Simulation summary

RPBE on rescaled r2SCAN geometries run on an extra C atom in amorphous Ru72B28, in one cell, at the most stable site, with nearby atoms Ru 1.96, Ru 2.02, Ru 2.03, Ru 2.06, Ru 2.26, Ru 2.37 Å away, without zero-point energy (remark: not checked against measurements; a site's energy may be too low, if the glass itself settled; a most stable site has a host atom moved to another place, and a lower one may have been missed; a learned potential made the glass) finished: solution energy at the most stable site (per atom, from diamond) = 0.15 eV
PBEsol on rescaled r2SCAN geometries run on one additional Cl atom incorporated in an amorphous Ta4N5 matrix, in one cell, at the most stable site, with nearby atoms Ta 2.48, Ta 2.54, Ta 2.59, Ta 2.64, Ta 2.67, N 2.76, N 2.81 Å away, without zero-point energy (remark: not checked against measurements; a most stable site has a host atom moved to another place, and a lower one may have been missed; a learned potential made the glass) finished: solution energy at the most stable site (per atom, from Cl2 gas) = -1.12 eV